First-principles data

Al6AsBi2Ti15 (space group Fmmm) by PBEsol → bulk modulus 122 GPa
NbTa2W5 (space group Pm) by MACE-MPA-0 (machine-learned potential) → bulk modulus 310 GPa
BiScOS2 (space group P4/nmm) by MACE-MPA-0 (machine-learned potential) → bulk modulus 71 GPa
LiPt5 (space group P4/mmm) by HSE06 → bulk modulus 136 GPa
LuO4Sb (space group P2/c) by SevenNet-l3i5 (machine-learned potential) → bulk modulus 135 GPa
Ca6FNSiSn (space group F-43m) by PET-MAD-S 1.6 (machine-learned potential) → bulk modulus 50 GPa
CaLaAg (space group I4mm), on the lattice of CaLaZn by SevenNet-l3i5 (machine-learned potential) → bulk modulus 34 GPa
Bi2MgSi (space group P4/mmm) by PET-OMat-S (machine-learned potential) → bulk modulus 51 GPa
Co2FePd2Pt4 (space group Cm) by EAM (force field) → bulk modulus 253 GPa
Al3CuPt3 (space group R3m) by SevenNet-0 (machine-learned potential) → bulk modulus 175 GPa
Al5Sc3 (space group Cmmm) by r2SCAN → bulk modulus 85 GPa
Nb5Rh (space group C2/m) by MACE-MPA-0 (machine-learned potential) → bulk modulus 215 GPa
CdPb2SnS4 (space group C2/m) by PBEsol → bulk modulus 64 GPa
AgHgO2PS2 (space group C2) by MACE-MPA-0 (machine-learned potential) → bulk modulus 25 GPa
Cu5Ni2 (space group R-3m) by EAM (force field) → bulk modulus 139 GPa
BaCuGaPd (space group R3m) by SevenNet-0 (machine-learned potential) → bulk modulus 51 GPa
Ag2Pd3Sb (space group Cmmm) by PET-OMat-S (machine-learned potential) → bulk modulus 116 GPa
Co2Pt2Ni3Al7 (space group P4/mmm) by PBEsol → bulk modulus 188 GPa
HfLaO6Sb (space group P312) by MACE-MPA-0 (machine-learned potential) → bulk modulus 121 GPa
Ni4SnSi3 (space group Cmm2) by r2SCAN → bulk modulus 160 GPa
Ba2AlSiP (space group P21/m) by PBEsol → bulk modulus 24 GPa
LuNi3Si2 (space group P6/mmm) by MACE-MPA-0 (machine-learned potential) → bulk modulus 161 GPa
ordered CuIn0.5Ga0.5Te2 (space group I-42m) by PET-OMat-S (machine-learned potential) → bulk modulus 45 GPa
CeRuSbO (space group P4/nmm), on the lattice of CeRuAsO by r2SCAN → bulk modulus 129 GPa